DFT results

With DFT-PBEsol, we obtain for polar orthorhombic (Pca21) HfO2 ((001) film at +3% biaxial strain, single domain, axis 1 the long one and 3 along the polarization as counted from fluorite) (remark: not checked against measurements) an effective thin-film piezoelectric coefficient d33,f (substrate-clamped, along the surface normal) of -7.22 pm/V.
Calculations on polar orthorhombic (Pca21) Hf0.5Zr0.5O2 with Ti on 6.25% of the cation sites ((111) film at -2% biaxial strain, one quasi-random Hf15Zr15Ti2O64 cell, single domain, axis 1 the long one and 3 along the polarization as counted from fluorite) with DFT (LDA) (remark: not checked against measurements) yield an effective thin-film piezoelectric coefficient d33,f (substrate-clamped, along the surface normal) of -2.23 pm/V.
Calculations on polar orthorhombic (Pca21) Hf0.5Zr0.5O2 with La on 6.25% of the cation sites and compensating vacancies on 1.56% of the O sites ((111) film at 0% biaxial strain, one quasi-random Hf15Zr15La2O63 cell, single domain, axis 1 the long one and 3 along the polarization as counted from fluorite) with DFT (LDA) (remark: not checked against measurements) yield an effective thin-film piezoelectric coefficient d33,f (substrate-clamped, along the surface normal) of -2.70 pm/V.
Calculations on wurtzite AlN with O on 6.25% of the anion sites and compensating vacancies on 2.08% of the cation sites ((0001) film at +3% biaxial strain, Al47N45O3 cell, single domain) with DFT (LDA) (remark: the same calculation in r2SCAN+rVV10 missed its lab check) yield an effective thin-film piezoelectric coefficient d33,f (substrate-clamped, along the surface normal) of 9.13 pm/V.